Computed values

MACE-MPA-0 (machine-learned potential) predicts that KScTi2O6 (space group Pmm2) has a formation energy of -3.11 eV/atom.
PBE gives Sn₂Si₃Ge₅ (space group R3m) (-1.5% (112̄0) biaxial strain) a density of states within about 0.2 eV of the Fermi level of 0.060 states/eV per atom, an energy relative to the unstrained cell of 4.968 meV/atom and a mean in-plane stress, positive in tension of -2.035 GPa.